Simulation summary

A two-dimensional crystal of AlCuI₄ (-0.5% equibiaxial in-plane strain) was studied in PBE+D3(BJ), where its energy relative to the unstrained structure equals 0.359 meV/atom and its mean normal membrane stress (tension positive) equals -0.251 N/m.
Ni₂Pd₂GeSi₃ (Pm) (-1.5% uniaxial strain parallel to [001]) was studied in MACE-MPA-0 (machine-learned potential), where its energy relative to the unstrained structure equals 1.204 meV/atom and its longitudinal stress in uniaxial tension (+) or compression (−) equals -1.842 GPa.
SnInCuAu₂ (P3m1) ((11-20) biaxial strain, ε = -3%) was studied in CHGNet 0.3.0 (machine-learned potential), where its energy relative to the unstrained structure equals -15.65 meV/atom and its mean in-plane normal stress in the tension-positive convention equals -0.847 GPa.
Within MACE-MPA-0 (machine-learned potential), PdPt₂IrSi₄ (Pm) (+3% uniaxial strain parallel to [001]) is found to have an energy relative to the unstrained structure of 7.151 meV/atom and a longitudinal stress in uniaxial tension (+) or compression (−) of 5.114 GPa.
PtRh (R-3m) ((0001) biaxial strain, ε = +1.6%) was studied in PET-MAD-S 1.6 (machine-learned potential), where its energy relative to the unstrained structure equals 9.073 meV/atom and its mean in-plane normal stress in the tension-positive convention equals 6.124 GPa.
Within MACE-MPA-0 (machine-learned potential), NiPt₃Si₄ (Pm) ((001)-plane biaxial strain: -1.5%, cell clamped out of plane) is found to have an energy relative to the unstrained structure of 8.454 meV/atom and a mean in-plane normal stress in the tension-positive convention of -6.528 GPa.
sphalerite (ZnS) (+1.5% shear deformation between [110] and [001]) was studied in DFT (PBEsol), where its energy relative to the unstrained structure equals 0.649 meV/atom and its shear component of the stress tensor equals 0.735 GPa.
ZnMgO₂ (P-4m2) ((100) biaxial strain, ε = -1.2%) was studied in RPBE, where its energy relative to the unstrained structure equals 2.744 meV/atom and its mean in-plane normal stress in the tension-positive convention equals -2.336 GPa.
Within SevenNet-0+D3(BJ) (machine-learned potential), Ti₂ZrPb₃O₉ (Pmm2) ((001)-plane biaxial strain: +2%, cell clamped out of plane) is found to have an energy relative to the unstrained structure of 9.512 meV/atom and a mean in-plane normal stress in the tension-positive convention of 5.255 GPa.
Within PET-OMat-S (machine-learned potential), VHfO₄ (Cmmm) (+1.5% uniaxial strain parallel to [001]) is found to have an energy relative to the unstrained structure of 2.319 meV/atom and a longitudinal stress in uniaxial tension (+) or compression (−) of 4.381 GPa.
Ni₃PtSi₄ (Pmc2₁) (+2% uniaxial strain parallel to [100]) was studied in DFT (PBE) (remark: doubtful), where its energy relative to the unstrained structure equals 1.757 meV/atom.
Within rigid-ion Morse (force field), Ti₂AlCuO₆ (R3) ((0001) biaxial strain, ε = +1.2%) is found to have an energy relative to the unstrained structure of 3.777 meV/atom and a mean in-plane normal stress in the tension-positive convention of 5.213 GPa.